L21 LuCu2In by PBE+D3 → density of states within about 0.2 eV of the Fermi level 0.352 states/eV per atom, mean Fermi velocity 7.212 10⁵ m/s
In2Al3P5 (Cm), neutral In-on-Al antisite (site 1 of 2), 30-atom cell, from the pure elements by PBEsol → formation energy 0.79 eV
MnTiO3-II, neutral Mn vacancy defect, 40-atom cell, from the pure elements by PBE → formation energy 1.19 eV
Zn3SSe2 (100) (Cmc21), 5.9 Å film by revPBE (remark: doubtful: it includes the strain energy of another functional's geometry) → surface energy 0.28 J/m²